Computed values

Task: estimate the r²SCAN result for BaSr2TeS2 (Cc) (remark: doubtful).
Answer: CBM effective mass 0.42 m₀

Task: estimate the LDA result for Cu$_{2}$AgInTiSe$_{4}$ (No. 111).
Answer: CBM effective mass 0.64 m₀

Q: What does HSE12s give for LaBiO2Se (P21/m)?
A: The CBM effective mass is 0.76 m₀.

Q: What does optPBE-vdW give for ordered MgZr$_{0.5}$Ti$_{0.5}$O$_{3}$ (No. 14) (remark: doubtful)?
A: The CBM effective mass is 1.17 m₀.